r²SCAN+rVV10 gives the etch step Cl(g) → Cl (on the site's own Si), with the surface's Si-Si and Si-Si (the named bond) parted (the first reaction of Cl• near the Si-Si back bond of (*Si)2SiCl2; once the site has reacted with 1 Cl2) on Si(111), with one Cl on each top Si atom (1.15 nm² cell) (remark: an adsorbed atom starts beneath the surface; includes the strain of a crowded layer; its electronic state is in doubt; without the halogen atom's spin-orbit coupling) a change in zero-point energy from the separated reactants to the product of 0.00 eV.